Simulation summary

At the MACE-MPA-0 (machine-learned potential) level, V$_{2}$Nb$_{2}$CN in P3m1 shows a B$_{0}$ of 250 GPa. At the DFT-HSE06 level, SrCr$_{2}$O$_{5}$ in P2$_{1}$/m (in the SrV$_{2}$O$_{5}$ lattice) (remark: doubtful) shows a computed energy band gap of 1.85 eV.